First-principles data

When a Zr_{Sc} center (site 1 of 3) in orthorhombic MgSc3Pt2 [Pmc21] (1/12 substitution) is calculated with r²SCAN-L (remark: doubtful: it includes the strain energy of another functional's geometry), the substitutional energy is 0.39 eV.

When the orthorhombic CaPdAs2(001) surface [Cmcm] (film thickness 9.3 Å) is calculated with r²SCAN, the N(E) within ~0.2 eV of EF is 0.522 states/eV per atom.

When a (11-20) thin film of PtFeO2 (around 8 Å in thickness, indices relative to the ordered structure's axes, outermost Fe exchanged for Ni) is calculated with HSE03, the maximum local spin moment is 2.243 μB.

When monoclinic TaW3S4Se4 [Cm] is calculated with HSE06+D3(BJ), the N(E) within ~0.4 eV of EF is 0.188 states/eV per atom.

When trigonal NiCu3Al2 [P3m1] is calculated with MACE-MPA-0 (machine-learned potential), the second-order elastic constant C44 is 41.82 GPa and the Poisson's ratio (Voigt–Reuss–Hill average) is 0.339.

We ran r²SCAN+rVV10 on a N_{C} center in monoclinic Y6C2PS3 [C2/m] (1/6 substitution) and found that its N(E) within ~0.4 eV of EF is 0.197 states/eV per atom.

When Sb substituting for Si in orthorhombic ZnSiN2 [Pna21] (1 in 8) is calculated with HSE06, the substitutional energy is 6.70 eV.

When tetragonal Cr5P4 [I4/m] is calculated with PBEsol, the unit cell dimension a is 8.695 Å and the unit-cell parameter c is 2.934 Å.

When the (11-20) surface of Ba2SeTe [R-3m] (9.5 Å film) is calculated with SevenNet-l3i5 (machine-learned potential), the surface energy σ is 0.45 J/m².

When ScRuNiSi2 [I-4m2] is calculated with SevenNet-0 (machine-learned potential), the VRH shear modulus G is 35.77 GPa, the aggregate Young's modulus Y (VRH) is 99.38 GPa, the second-order elastic constant C11 is 179.8 GPa, the second-order elastic constant C12 is 121.2 GPa, the second-order elastic constant C13 is 131.0 GPa and the second-order elastic constant C33 is 234.8 GPa.

We ran PET-OMat-S (machine-learned potential) on rhombohedral Zr2Ti2CN3 [R3m] and found that its mean atomic volume is 11.1 Å³/atom.

When the monoclinic ZrVSe4(100) surface [P21] (film thickness 11.1 Å) is calculated with HSE06 (remark: doubtful: it includes the strain energy of another functional's geometry), the surface energy σ is 0.03 J/m².